[r²SCAN-D4//rev-vdW-DF2] solid ZnCl2, framework structure, space group P21/c, 12 formula units per primitive cell (remark: the same calculation in rev-vdW-DF2 missed its lab check on differences between like compounds; melting and decomposition are ignored): log10 vapour pressure (Pa) at 25 °C = -11.7, log10 vapour pressure (Pa) at 250 °C = -0.9, log10 vapour pressure (Pa) at 300 °C = 0.3, log10 vapour pressure (Pa) at 350 °C = 1.3, temperature for a sublimation pressure of 1 Torr = 667 K
[rev-vdW-DF2] solid Cu(S2CNMe2)2, molecular crystal, space group C2/c, 4 formula units per primitive cell (remark: this method missed its lab check on differences between like compounds; melting and decomposition are ignored; this method overstates metal-organics' vapor pressures, on average over tenfold; a very soft mode may overstate the entropy and pressure; this functional's sublimation energies depend on the pseudopotentials): log10 vapour pressure (Pa) at 25 °C = -8.3, log10 vapour pressure (Pa) at 175 °C = 0.4, log10 vapour pressure (Pa) at 225 °C = 2.1, log10 vapour pressure (Pa) at 275 °C = 3.5, temperature for a sublimation pressure of 1 Torr = 498 K
[rev-vdW-DF2] solid Ni(C6H9O2)2 (C6H9O2 has SMILES CC(=O)C(C)=C(C)[O-]), molecular crystal, space group P-1, 1 formula unit per primitive cell (remark: this method missed its lab check on differences between like compounds; melting and decomposition are ignored; this method overstates metal-organics' vapor pressures, on average over tenfold; a free molecule has an imaginary mode; this functional's sublimation energies depend on the pseudopotentials): log10 vapour pressure (Pa) at 25 °C = -5.5, log10 vapour pressure (Pa) at 125 °C = 0.2, log10 vapour pressure (Pa) at 175 °C = 2.1, log10 vapour pressure (Pa) at 225 °C = 3.6, temperature for a sublimation pressure of 1 Torr = 449 K
[rev-vdW-DF2] solid Sn(C10H18P2) (C10H18P2 has SMILES CC(C)(C)C1=PC(C(C)(C)C)=P1), molecular crystal, space group C2/c, 2 formula units per primitive cell (remark: this method missed its lab check on differences between like compounds; melting and decomposition are ignored; this method overstates metal-organics' vapor pressures, on average over tenfold; this functional's sublimation energies depend on the pseudopotentials): log10 vapour pressure (Pa) at 25 °C = -2.4, log10 vapour pressure (Pa) at 75 °C = 0.2, log10 vapour pressure (Pa) at 125 °C = 2.1, log10 vapour pressure (Pa) at 175 °C = 3.6, temperature for a sublimation pressure of 1 Torr = 399 K
[rev-vdW-DF2] crystalline Co(acac)3, molecular crystal, space group P21/c, 4 formula units per primitive cell (remark: this method missed its lab check on differences between like compounds; melting and decomposition are ignored; this method overstates metal-organics' vapor pressures, on average over tenfold; this functional's sublimation energies depend on the pseudopotentials): log10 vapour pressure (Pa) at 25 °C = -4.9, log10 vapour pressure (Pa) at 100 °C = -0.1, log10 vapour pressure (Pa) at 150 °C = 2.2, log10 vapour pressure (Pa) at 200 °C = 3.9, temperature for a sublimation pressure of 1 Torr = 422 K
[rev-vdW-DF2] bulk solid Nb2Cl10, molecular crystal, space group C2/m, 3 formula units per primitive cell (remark: this method missed its lab check on differences between like compounds; melting and decomposition are ignored; this functional's sublimation energies depend on the pseudopotentials): log10 vapour pressure (Pa) at 0 °C = -0.7, log10 vapour pressure (Pa) at 25 °C = 0.6, log10 vapour pressure (Pa) at 50 °C = 1.7, log10 vapour pressure (Pa) at 100 °C = 3.4, temperature for a sublimation pressure of 1 Torr = 335 K
[r²SCAN-D4//rev-vdW-DF2] bulk solid Cr(C6H6)(CO)3, molecular crystal, space group P21/m, 2 formula units per primitive cell (remark: the same calculation in rev-vdW-DF2 missed its lab check on differences between like compounds; melting and decomposition are ignored; this method overstates metal-organics' vapor pressures, on average over tenfold): log10 vapour pressure (Pa) at 25 °C = -1.5, log10 vapour pressure (Pa) at 50 °C = -0.2, log10 vapour pressure (Pa) at 100 °C = 1.9, log10 vapour pressure (Pa) at 150 °C = 3.4, temperature for a sublimation pressure of 1 Torr = 381 K
[PBE0-D4//rev-vdW-DF2] solid Zr(C4H9Se)2(C5H5)2 (C4H9Se has SMILES CC(C)(C)[Se-]), molecular crystal, space group P41212, 4 formula units per primitive cell (remark: the same calculation in rev-vdW-DF2 missed its lab check on differences between like compounds; melting and decomposition are ignored; this method overstates metal-organics' vapor pressures, on average over tenfold): log10 vapour pressure (Pa) at 25 °C = -3.2, log10 vapour pressure (Pa) at 150 °C = 2.9, log10 vapour pressure (Pa) at 200 °C = 4.4, log10 vapour pressure (Pa) at 250 °C = 5.6, temperature for a sublimation pressure of 1 Torr = 402 K